Formula  Space group  System  Method  Result
ordered Ba$_{0.5}$Sr$_{0.5}$O  R$\bar{3}$m  -  the Bethe-Salpeter equation (on r²SCAN's bands)  BSE-calculated electron–hole binding energy of the lowest-lying spin-singlet exciton 0.408 eV
SbSBr  Pnma  -  the Bethe-Salpeter equation (on r²SCAN's bands)  BSE-calculated electron–hole binding energy of the lowest-lying spin-singlet exciton 0.197 eV; offset above S$_{1}$ of the lowest singlet exciton that is not optically dark 53 meV; singlet–triplet exchange splitting of the lowest exciton 118.1 meV
Hg$_{3}$SiO$_{2}$F$_{6}$  P$\bar{3}$m1  -  the Bethe-Salpeter equation (on r²SCAN's bands)  BSE-calculated electron–hole binding energy of the lowest-lying spin-singlet exciton 0.915 eV; splitting between the lowest singlet and the lowest bright exciton 820 meV; singlet–triplet exchange splitting of the lowest exciton 395.7 meV
B-Ta$_{2}$O$_{5}$  -  -  the Bethe-Salpeter equation (on r²SCAN's bands)  BSE-calculated electron–hole binding energy of the lowest-lying spin-singlet exciton 0.645 eV; splitting between the lowest singlet and the lowest bright exciton 0.000 meV; offset above S$_{1}$ of the lowest singlet exciton that is not optically dark 0.000 meV; total oscillator strength density of the lowest-lying bright exciton 0.19 per nm³; f$_{osc}$ (first bright exciton, optimal polarization) 0.6 per nm³; singlet–triplet exchange splitting of the lowest exciton 97.5 meV
CHAsO  Pmn2$_{1}$  -  the Bethe-Salpeter equation (on r²SCAN's bands)  BSE-calculated electron–hole binding energy of the lowest-lying spin-singlet exciton 0.440 eV; total oscillator strength density of the lowest-lying bright exciton 0.95 per nm³; f$_{osc}$ (first bright exciton, optimal polarization) 2.9 per nm³; singlet–triplet exchange splitting of the lowest exciton 34.6 meV
Cs$_{2}$GeV$_{2}$O$_{8}$  P$\bar{3}$  gap: G0W0  the Bethe-Salpeter equation (on r²SCAN's bands)  BSE-calculated electron–hole binding energy of the lowest-lying spin-singlet exciton 2.066 eV; splitting between the lowest singlet and the lowest bright exciton 112 meV; offset above S$_{1}$ of the lowest singlet exciton that is not optically dark 112 meV; total oscillator strength density of the lowest-lying bright exciton 0.13 per nm³; f$_{osc}$ (first bright exciton, optimal polarization) 0.2 per nm³; singlet–triplet exchange splitting of the lowest exciton 375.2 meV
SnP$_{2}$S$_{7}$  C2  -  the Bethe-Salpeter equation (on r²SCAN's bands)  BSE-calculated electron–hole binding energy of the lowest-lying spin-singlet exciton 0.578 eV; singlet–triplet exchange splitting of the lowest exciton 127.5 meV
CsCl-type KH  Pm$\bar{3}$m  -  the Bethe-Salpeter equation (on r²SCAN's bands)  BSE-calculated electron–hole binding energy of the lowest-lying spin-singlet exciton 0.661 eV; splitting between the lowest singlet and the lowest bright exciton 0.000 meV; total oscillator strength density of the lowest-lying bright exciton 16.95 per nm³; f$_{osc}$ (first bright exciton, optimal polarization) 16.9 per nm³; singlet–triplet exchange splitting of the lowest exciton 474.4 meV